Computed values

Ti(OiPr)4 adsorbed on bare TiN(100), not dissociated, surface concentration 0.56E14 cm-2
functional: r2SCAN+rVV10
length of the shortest adsorbate-to-surface O-Ti bond: 2.08 angstrom
length of the shortest adsorbate-to-surface Ti-N bond: 1.91 angstrom
largest Δd(Ti-O) on adsorption: 0.214 angstrom